Simulation summary

the hafnium niobium tungsten carbide HfNbW2C3 (No. 160) was studied in PET-OMat-S (machine-learned potential), where its VRH shear modulus G equals 93.22 GPa, its aggregate Young's modulus Y (VRH) equals 250.2 GPa, its elastic modulus C11 equals 462.5 GPa, its elastic modulus C12 equals 161.9 GPa, its elastic modulus C13 equals 162.6 GPa and its elastic modulus C33 equals 473.1 GPa.

the magnesium hafnium oxide MgHf2O5 (No. 63) was studied in MACE-MPA-0 (machine-learned potential), where its VRH shear modulus G equals 63.00 GPa, its aggregate Young's modulus Y (VRH) equals 163.3 GPa, its VRH Poisson's ratio equals 0.296, its longitudinal wave velocity of the polycrystalline aggregate equals 5.549 km/s, its polycrystalline shear wave velocity equals 2.988 km/s and its θ_D from the mean sound velocity equals 416.4 K.

Within PET-OMat-S (machine-learned potential), intermetallic CsRb2Ga9 (No. 119) is found to have a VRH shear modulus G of 20.14 GPa, an aggregate Young's modulus Y (VRH) of 49.02 GPa, an elastic modulus C11 of 60.60 GPa, an elastic modulus C12 of 6.75 GPa, an elastic modulus C13 of 16.26 GPa and an elastic modulus C33 of 60.54 GPa.

Zr4As5P3 (Pm) was studied in PET-OMat-S (machine-learned potential), where its VRH shear modulus G equals 71.34 GPa, its aggregate Young's modulus Y (VRH) equals 177.2 GPa, its highest Γ-point phonon frequency of the simulation cell equals 321.9 cm^-1 and its ΔE_mix vs. Pnma ZrAs2 and Pnma ZrP2 equals 11.91 meV/atom.

the tantalum vanadium nitride TaVN2 (No. 44) was studied in MACE-MPA-0 (machine-learned potential), where its VRH shear modulus G equals 122.8 GPa, its aggregate Young's modulus Y (VRH) equals 326.0 GPa, its VRH Poisson's ratio equals 0.328, its longitudinal wave velocity of the polycrystalline aggregate equals 6.652 km/s, its polycrystalline shear wave velocity equals 3.368 km/s and its θ_D from the mean sound velocity equals 522.3 K.

chalcopyrite ZnGeP2 (No. 122) was studied in LDA, where its VRH shear modulus G equals 54.44 GPa, its aggregate Young's modulus Y (VRH) equals 136.0 GPa, its elastic modulus C11 equals 140.2 GPa, its elastic modulus C12 equals 64.72 GPa, its elastic modulus C13 equals 65.50 GPa and its elastic modulus C33 equals 140.1 GPa.

Within PBE, Sn2Ge2SeTe3 (No. 8) is found to have a VRH shear modulus G of 18.36 GPa, an aggregate Young's modulus Y (VRH) of 45.77 GPa, a VRH Poisson's ratio of 0.246, a longitudinal wave velocity of the polycrystalline aggregate of 3.035 km/s and a polycrystalline shear wave velocity of 1.761 km/s.

AlIn3P2AsSb (Pm) was studied in PET-OMat-S+D3(BJ) (machine-learned potential), where its VRH shear modulus G equals 25.80 GPa, its aggregate Young's modulus Y (VRH) equals 67.22 GPa, its highest Γ-point phonon frequency of the simulation cell equals 374.0 cm^-1, its ΔE_mix vs. Pm In4P2AsSb and Pm Al4P2AsSb equals 17.44 meV/atom, its VRH Poisson's ratio equals 0.303 and its empirical Vickers hardness estimate equals 3.896 GPa.

Hg2CdZnS3Se (No. 25) was studied in PBE, where its VRH shear modulus G equals 18.13 GPa, its aggregate Young's modulus Y (VRH) equals 48.78 GPa, its highest Γ-point phonon frequency of the simulation cell equals 283.5 cm^-1, its ΔE_mix vs. Pmm2 Cd2Hg2S3Se and Pmm2 Zn2Hg2S3Se equals 3.948 meV/atom, its VRH Poisson's ratio equals 0.345 and its longitudinal wave velocity of the polycrystalline aggregate equals 3.548 km/s.

Si3As4 (No. 215) was studied in PBE, where its VRH shear modulus G equals 38.80 GPa, its aggregate Young's modulus Y (VRH) equals 95.06 GPa, its elastic modulus C11 equals 95.80 GPa, its elastic modulus C12 equals 38.50 GPa, its elastic modulus C44 equals 47.55 GPa and its VRH Poisson's ratio equals 0.225.

VFeB2 (Amm2) was studied in SevenNet-0 (machine-learned potential) (remark: doubtful: it relaxed to a cell whose proportions differ from the given one's by over 8%), where its VRH shear modulus G equals 57.95 GPa, its aggregate Young's modulus Y (VRH) equals 161.2 GPa, its VRH Poisson's ratio equals 0.391, its longitudinal wave velocity of the polycrystalline aggregate equals 7.229 km/s, its polycrystalline shear wave velocity equals 3.060 km/s and its θ_D from the mean sound velocity equals 502.5 K.

Within MACE-MPA-0+D3(BJ) (machine-learned potential), tetragonal NbNaO3 (No. 127) is found to have a VRH shear modulus G of 99.13 GPa, an aggregate Young's modulus Y (VRH) of 239.9 GPa, an elastic modulus C11 of 218.3 GPa, an elastic modulus C12 of 76.67 GPa, an elastic modulus C13 of 70.39 GPa and an elastic modulus C33 of 410.5 GPa.